ZrGeSi4N8 (C2/m, No. 12) | r²SCAN (remark: doubtful: it includes the strain energy of another functional's geometry) | excess enthalpy over a mechanical mixture of Imma GeSi2N4 and Imma ZrSi2N4: 36.42 meV per atom